Calculated properties

| Compound | Symmetry | Case | Method | Remark | Result |
|---|---|---|---|---|---|
| non-crystalline Ga-Zn oxide of metal composition Ga:Zn = 1:5 | - | O atom (bonded to 4 Zn; 3.59 Å from the defect) at an O vacancy (charge +2; the missing O was bonded to 1 Ga and 3 Zn; nearest metals Zn at 1.8 Å, Zn at 2.1 Å, Zn at 2.3 Å, Ga at 2.5 Å and Zn at 3.2 Å) | DFT-r2SCAN | not checked against measurements; a learned potential made the glass; without the cell's charged background, about 0.2 eV higher per unit of positive charge; with the core hole its sign may differ | O 1s BE shift (initial state only) vs. mean O BE of the defect-free film -0.36 eV; defect-induced initial-state shift in the O 1s binding energy of the same atom -0.23 eV |
| a-InGaZnO (In:Ga:Zn = 1:3:6) | - | In atom (bonded to 4 O; 2.99 Å from the defect) at interstitial H (charge -1; as H on metal; nearest metals Ga at 1.6 Å, Ga at 2.0 Å, Ga at 2.9 Å, In at 3.0 Å and Zn at 3.3 Å) | LAK on r²SCAN geometries | such values missed their lab check, which had only other elements; a learned potential made the glass; usually not the lowest form at this charge | ¹¹⁵In quadrupolar coupling constant C_Q -166 MHz |
| a-InGaZnO (In:Ga:Zn = 3:1:1) | - | O atom (bonded to 3 In, 1 Ga and 1 Zn at 2.09 to 2.29 Å), defect-free, quenched sample 7 | HSE06 on r²SCAN geometries | such values missed their lab check; a learned potential made the glass | ¹⁷O quadrupolar coupling constant C_Q 1.45 MHz |
| h-BN | P63/mmc | Mg on B's site next to O on N's site, at the measured lattice, charge +1, spin 1/2, about Cs symmetry, nucleus: N with 3 B at 1.44 to 1.45 Å, 2.43 Å from the atom with the most spin, mean of 2 alike, the lower in isotropic coupling's size of 2 such | r²SCAN on HSE06 geometries | the sign means little, as η is near 1 | ¹⁴N nuclear quadrupole coupling constant 0.21 MHz |
| fluorinated monoclinic HfO2(001) surface with 7.6 bridging F atoms per nm² | - | surface Hf atom (bonded to 4 O and 2 F, and to C of the adsorbate; 1.1 Å below the adsorbate-free surface's top heavy atom) beside intact adsorbed CO, coverage 0.95 per nm² | PBEsol ΔSCF on r²SCAN+rVV10 geometries | its lab check passed, but had no case like this; one of several forms of this termination; the surface is metastable, as it has a lower form; its calibration, in a metal, may not carry over; less sure for a transition metal in a compound | binding energy Eb of the hafnium 4f7/2 level with respect to the vacuum level of the surface without adsorbates (calibrated to one measured line) 22.30 eV |
| gaseous FeBr(CO)2 | - | name: bromodicarbonyliron | binary-encounter-Bethe (BEB) theory on G0W0 levels//ωB97X-D3(BJ) | not checked against measurements; a ground state's spin is unsure | total electron-impact ionization cross section at 8 eV 0.00268 Å²; total electron-impact ionization cross section at 10 eV 0.275 Å²; total electron-impact ionization cross section at 12 eV 1.26 Å²; total electron-impact ionization cross section at 15 eV 2.81 Å²; total electron-impact ionization cross section at 20 eV 5.28 Å²; total electron-impact ionization cross section at 30 eV 9.33 Å² |
| boron in place of an titanium atom in amorphous Ru50Ti50 | - | mean over sites | RPBE on r²SCAN geometries | the same calculation in r2SCAN missed its lab check; a learned potential made the glass; only 1 site gave a value; sites were chosen for an easy hop of the host's atom | relative activation energy for vacancy hopping vs Ti (barrier difference less binding) -1.22 eV |
| non-crystalline InGaZnO4 bearing 6.9 surface OH groups per nm² | - | reaction O-H* + SnMe(NMe2)3 → O-SnMe(NMe2)2* + HNMe2 (first ligand exchange), 1.16 nm² cell | r²SCAN+rVV10 | one patch of a glass that a learned potential made | newly formed Sn–O bond distance in the final state 2.05 Å |
| Rh(MeCp) adsorbed on Rh(211) precovered with 5.6 O per nm² | - | 1.07 nm² cell | rev-vdW-DF2 | this method missed its lab check on clean surfaces; an adsorbate's ring lies on the surface, and has nearly left its metal; the search may have missed a lower arrangement of the layer; it binds differently on the clean surface | ΔE_ads relative to the clean surface (positive = weaker adsorption) 0.59 eV |
| β-Si3N4 | - | substitutional C on the Si site neighboring substitutional Ti on the Si site, charge +1, spin 1/2, about C1 symmetry, nucleus: Ti with 4 N at 1.85 to 1.97 Å, part of the defect, 3.33 Å from the atom with the most spin | DFT-HSE06 | transition-metal guests' couplings missed their lab check | ⁴⁷Ti hyperfine matrix eigenvalue with the smallest absolute value 0.49 MHz; ⁴⁷Ti principal hyperfine coupling constant (intermediate in magnitude) 0.65 MHz; principal value of A(⁴⁷Ti) with the largest magnitude 0.83 MHz; core-polarization contribution to the ⁴⁷Ti isotropic hyperfine coupling -0.12 MHz |
| RhAl | No. 221 | Ti diffusing by the vacancy mechanism, on Rh's site, paired with a vacancy of Rh | optB86b-vdW on r²SCAN geometries | the same calculation in r2SCAN missed its lab check; an upper bound | Q at fixed vacancy concentration 3.29 eV |
| vacant oxygen site near the boundary between (11-20)-oriented ZnO and its amorphous Al2O3 overlayer | - | 0.5 Å into the ZnO from interface 1, at a site bonded to 1 Al + 3 Zn | DFT-HSE06 | one site in one model; a metastable level; this method missed its lab check | Et − Ev (+2/+1), ZnO 2.32 eV; (+2/+1) charge transition level below the CBM of ZnO 0.20 eV; E(+2/+1) − EV, with EV of amorphous Al2O3 2.05 eV; CTL (+2/+1) depth below the a-Al2O3 CBM 3.39 eV; Et − Ev (+1/0), ZnO 1.93 eV; (+1/0) charge transition level below the CBM of ZnO 0.60 eV |
| aqueous cleavage of the Si-O bond of Si(OSiH3)2(CH3)-OSiH3 (a cluster model of a low-k organosilicate) by water (helped by acetic acid) | - | 3 further explicit waters, etchant at 1 mol/L, an alternative to the lowest path found, associative path | PBE0-D3(BJ)/SMD//B3LYP-D4 | this method missed its lab check | Gibbs free energy of activation ΔG‡ at 25 °C for the greatest climb from the reactants or any previously reached minimum 100.9 kJ/mol |
| silicon-doped In2O3 (Ia-3) containing 4.8×10²⁰ cm⁻³ of substitutional Si_In (1.56% of that sublattice) | - | periodic array of neutral dopants, site beside 6 O, at the undoped r2SCAN lattice, site symmetry -3, no spin-orbit coupling | TASK on r²SCAN geometries | not checked against measurements; another form is close in energy, and other methods may prefer it | cell volume times rms matrix element of the dopant potential between conduction states separated by 0.54 Å⁻¹ and lying 0.99 eV from the band edge 7 eV Å³ |
| amorphous HfO2 on amorphous In3GaZn2O8 | - | Hf atom (bonded to 5 O at 1.96 to 2.07 Å; 2.3 Å from the defect's centre; 2.1 Å into the amorphous HfO2 from the interface) at an O vacancy with added 2 H (charge +4; at the interface) in a stack | HSE06 ΔSCF | atoms' shifts narrowly missed their lab check; one small model of the interface; includes a wider rearrangement of the stack; the passivant doesn't stay bonded at the defect; the frozen core made Hf's shifts 21% too large in test molecules | Hf 4f binding energy shift with respect to the same atom without the defect 0.98 eV |
| amorphous ZrO2 film on amorphous SiO2 | - | O atom (bonded to 1 H at 0.96 Å, 1 Si at 1.67 Å and 1 Zr at 2.28 Å; bonded to the added H; 1.6 Å into the amorphous SiO2 from the interface) at interstitial H (charge +1; 2.0 Å into the amorphous SiO2 from the interface) in a stack | HSE06 ΔSCF | atoms' shifts narrowly missed their lab check; one small model of the interface; not converged with the cell's size | O 1s binding energy shift with respect to the same atom without the defect 3.50 eV |